DFT results

We ran RPBE//rev-vdW-DF2 on Al(N(CH₃)₂)3 adsorbed on Al/Rh-terminated RhAl(110) (remark: the same calculation in rev-vdW-DF2 missed its lab check on binding energies) and found that its harmonic Gibbs free energy of adsorption at 10 Pa and 200 °C is 0.65 eV, its harmonic Gibbs free energy of adsorption at 10 Pa and 300 °C is 0.95 eV and its harmonic Gibbs free energy of adsorption at 10 Pa and 400 °C is 1.25 eV.
We ran optB88-vdW//rev-vdW-DF2 on atomic Cl adsorbed on Si-terminated C54-TiSi2(111) (remark: the same calculation in rev-vdW-DF2 missed its lab check on binding energies) and found that its harmonic Gibbs free energy of adsorption at 10 Pa and 200 °C is -2.27 eV, its harmonic Gibbs free energy of adsorption at 10 Pa and 300 °C is -2.07 eV and its harmonic Gibbs free energy of adsorption at 10 Pa and 400 °C is -1.87 eV.
When the cyclo[C(CH₂CH₃)CH₂CH₂CH₂CH₂CH] surface species on ruthenium (101̄1) is calculated with r2SCAN+rVV10//rev-vdW-DF2 (remark: the same calculation in rev-vdW-DF2 missed its lab check on binding energies), the harmonic Gibbs free energy of adsorption at 10 Pa and 200 °C is -0.72 eV, the harmonic Gibbs free energy of adsorption at 10 Pa and 300 °C is -0.43 eV and the harmonic Gibbs free energy of adsorption at 10 Pa and 400 °C is -0.15 eV.
We ran rev-vdW-DF2 on Al(CH3CH(CH2)CH3)2I adsorbed on Al-terminated Al3Ta(110) (remark: this method missed its lab check on binding energies; some starts fell apart, so it may be short-lived) and found that its harmonic Gibbs free energy of adsorption at 10 Pa and 200 °C is -0.19 eV, its harmonic Gibbs free energy of adsorption at 10 Pa and 300 °C is 0.11 eV and its harmonic Gibbs free energy of adsorption at 10 Pa and 400 °C is 0.42 eV.
When Hacac adsorbed on Si-terminated MnP-type RhSi(011) (axes b < a < c) (Hacac: acetylacetone (enol)) is calculated with rev-vdW-DF2 (remark: this method missed its lab check on binding energies), the harmonic Gibbs free energy of adsorption at 10 Pa and 200 °C is 0.01 eV, the harmonic Gibbs free energy of adsorption at 10 Pa and 300 °C is 0.30 eV and the harmonic Gibbs free energy of adsorption at 10 Pa and 400 °C is 0.59 eV.
We ran rev-vdW-DF2 on AlH₂Cl on the mixed aluminum/iridium-terminated IrAl (110) surface (remark: this method missed its lab check on binding energies; a bond is so stretched that an adsorbate may be little more than its pieces) and found that its harmonic Gibbs free energy of adsorption at 10 Pa and 200 °C is -2.35 eV, its harmonic Gibbs free energy of adsorption at 10 Pa and 300 °C is -2.10 eV and its harmonic Gibbs free energy of adsorption at 10 Pa and 400 °C is -1.86 eV.
We ran rev-vdW-DF2 on Al(N(CH3)2)2(EtCp) adsorbed on Al/Ni-terminated NiAl(110) (remark: this method missed its lab check on binding energies) and found that its harmonic Gibbs free energy of adsorption at 10 Pa and 200 °C is -0.86 eV, its harmonic Gibbs free energy of adsorption at 10 Pa and 300 °C is -0.51 eV and its harmonic Gibbs free energy of adsorption at 10 Pa and 400 °C is -0.16 eV.
When CH2CO adsorbed on Rh(111) is calculated with RPBE//rev-vdW-DF2 (remark: the same calculation in rev-vdW-DF2 missed its lab check on binding energies), the harmonic Gibbs free energy of adsorption at 10 Pa and 200 °C is 0.54 eV, the harmonic Gibbs free energy of adsorption at 10 Pa and 300 °C is 0.81 eV and the harmonic Gibbs free energy of adsorption at 10 Pa and 400 °C is 1.08 eV.
When HCN adsorbate on Al-terminated γ-TiAl (110) is calculated with optB88-vdW//rev-vdW-DF2 (remark: the same calculation in rev-vdW-DF2 missed its lab check on binding energies), the harmonic Gibbs free energy of adsorption at 10 Pa and 200 °C is -1.28 eV, the harmonic Gibbs free energy of adsorption at 10 Pa and 300 °C is -1.02 eV and the harmonic Gibbs free energy of adsorption at 10 Pa and 400 °C is -0.76 eV.
We ran rev-vdW-DF2 on SiCl2 adsorbed on Si-terminated PtSi(011) (axes b < a < c) (remark: this method missed its lab check on binding energies) and found that its harmonic Gibbs free energy of adsorption at 10 Pa and 200 °C is -0.79 eV, its harmonic Gibbs free energy of adsorption at 10 Pa and 300 °C is -0.53 eV and its harmonic Gibbs free energy of adsorption at 10 Pa and 400 °C is -0.28 eV.
When SiCl3CH3 adsorbed on Si-terminated NbSi2(10-12) is calculated with r2SCAN+rVV10//rev-vdW-DF2 (remark: the same calculation in rev-vdW-DF2 missed its lab check on binding energies), the harmonic Gibbs free energy of adsorption at 10 Pa and 200 °C is 0.77 eV, the harmonic Gibbs free energy of adsorption at 10 Pa and 300 °C is 1.01 eV and the harmonic Gibbs free energy of adsorption at 10 Pa and 400 °C is 1.25 eV.
We ran rev-vdW-DF2 on the WOBr/W(110) adsorption system (remark: this method missed its lab check on binding energies) and found that its harmonic Gibbs free energy of adsorption at 10 Pa and 200 °C is -5.24 eV, its harmonic Gibbs free energy of adsorption at 10 Pa and 300 °C is -4.94 eV and its harmonic Gibbs free energy of adsorption at 10 Pa and 400 °C is -4.64 eV.
When SiH3N(CH3)2 adsorbed on Si-terminated TiSi(210) (axes b < c < a) is calculated with rev-vdW-DF2 (remark: this method missed its lab check on binding energies), the harmonic Gibbs free energy of adsorption at 10 Pa and 200 °C is -0.19 eV, the harmonic Gibbs free energy of adsorption at 10 Pa and 300 °C is 0.10 eV and the harmonic Gibbs free energy of adsorption at 10 Pa and 400 °C is 0.40 eV.
When adsorbed Ru(CO)₄ on Al-terminated RuAl(100) is calculated with r2SCAN+rVV10//rev-vdW-DF2 (remark: the same calculation in rev-vdW-DF2 missed its lab check on binding energies), the harmonic Gibbs free energy of adsorption at 10 Pa and 200 °C is -1.79 eV, the harmonic Gibbs free energy of adsorption at 10 Pa and 300 °C is -1.51 eV and the harmonic Gibbs free energy of adsorption at 10 Pa and 400 °C is -1.24 eV.
We ran r2SCAN+rVV10//rev-vdW-DF2 on adsorbed SiCl₃CH₃ on Si-terminated Mo₃Si(110) (remark: the same calculation in rev-vdW-DF2 missed its lab check on binding energies) and found that its harmonic Gibbs free energy of adsorption at 10 Pa and 200 °C is 0.70 eV, its harmonic Gibbs free energy of adsorption at 10 Pa and 300 °C is 0.94 eV and its harmonic Gibbs free energy of adsorption at 10 Pa and 400 °C is 1.17 eV.
When PF₃ adsorbate on the silicon-terminated (112) face of tetragonal-phase MoSi₂ is calculated with r2SCAN+rVV10//rev-vdW-DF2 (remark: the same calculation in rev-vdW-DF2 missed its lab check on binding energies), the harmonic Gibbs free energy of adsorption at 10 Pa and 200 °C is 0.70 eV, the harmonic Gibbs free energy of adsorption at 10 Pa and 300 °C is 0.96 eV and the harmonic Gibbs free energy of adsorption at 10 Pa and 400 °C is 1.21 eV.
When HCl adsorbed on Co/Si-terminated CoSi2(110) is calculated with optB88-vdW//rev-vdW-DF2 (remark: the same calculation in rev-vdW-DF2 missed its lab check on binding energies), the harmonic Gibbs free energy of adsorption at 10 Pa and 200 °C is 0.67 eV, the harmonic Gibbs free energy of adsorption at 10 Pa and 300 °C is 0.87 eV and the harmonic Gibbs free energy of adsorption at 10 Pa and 400 °C is 1.06 eV.
When Ir(CH2CHCHCH2)Cp adsorbed on Ir(111) is calculated with optB88-vdW//rev-vdW-DF2 (remark: the same calculation in rev-vdW-DF2 missed its lab check on binding energies), the harmonic Gibbs free energy of adsorption at 10 Pa and 200 °C is 0.30 eV, the harmonic Gibbs free energy of adsorption at 10 Pa and 300 °C is 0.59 eV and the harmonic Gibbs free energy of adsorption at 10 Pa and 400 °C is 0.87 eV.
When adsorbed SiI₃N(CH₃)₂ on Si-terminated Mo₅Si₃(110) is calculated with rev-vdW-DF2 (remark: this method missed its lab check on binding energies), the harmonic Gibbs free energy of adsorption at 10 Pa and 200 °C is 0.41 eV, the harmonic Gibbs free energy of adsorption at 10 Pa and 300 °C is 0.70 eV and the harmonic Gibbs free energy of adsorption at 10 Pa and 400 °C is 0.98 eV.
We ran r2SCAN+rVV10//rev-vdW-DF2 on tmeda adsorbed on Ni(111) (tmeda: tetramethylethylenediamine) (remark: the same calculation in rev-vdW-DF2 missed its lab check on binding energies) and found that its harmonic Gibbs free energy of adsorption at 10 Pa and 200 °C is -0.40 eV, its harmonic Gibbs free energy of adsorption at 10 Pa and 300 °C is -0.10 eV and its harmonic Gibbs free energy of adsorption at 10 Pa and 400 °C is 0.20 eV.
We ran r2SCAN+rVV10//rev-vdW-DF2 on Si₂H₆/HfSi(210) (Si termination, lattice parameters b < c < a) (remark: the same calculation in rev-vdW-DF2 missed its lab check on binding energies) and found that its harmonic Gibbs free energy of adsorption at 10 Pa and 200 °C is -0.48 eV, its harmonic Gibbs free energy of adsorption at 10 Pa and 300 °C is -0.21 eV and its harmonic Gibbs free energy of adsorption at 10 Pa and 400 °C is 0.06 eV.
When Cu(hfac)2 adsorbed on Cu(111) (hfac: hexafluoroacetylacetonate) is calculated with rev-vdW-DF2 (remark: this method missed its lab check on binding energies), the harmonic Gibbs free energy of adsorption at 10 Pa and 200 °C is -0.31 eV, the harmonic Gibbs free energy of adsorption at 10 Pa and 300 °C is -0.03 eV and the harmonic Gibbs free energy of adsorption at 10 Pa and 400 °C is 0.24 eV.
When CpH adsorbed on Ni-terminated δ-Ni2Si(100) (axes b < a < c) is calculated with r2SCAN+rVV10//rev-vdW-DF2 (remark: the same calculation in rev-vdW-DF2 missed its lab check on binding energies), the harmonic Gibbs free energy of adsorption at 10 Pa and 200 °C is -1.04 eV, the harmonic Gibbs free energy of adsorption at 10 Pa and 300 °C is -0.76 eV and the harmonic Gibbs free energy of adsorption at 10 Pa and 400 °C is -0.49 eV.
When Al(N(CH₃)₂)Br₂ adsorbed on Al/Sc-terminated Al₃Sc(111) is calculated with rev-vdW-DF2 (remark: this method missed its lab check on binding energies), the harmonic Gibbs free energy of adsorption at 10 Pa and 200 °C is -0.62 eV, the harmonic Gibbs free energy of adsorption at 10 Pa and 300 °C is -0.33 eV and the harmonic Gibbs free energy of adsorption at 10 Pa and 400 °C is -0.05 eV.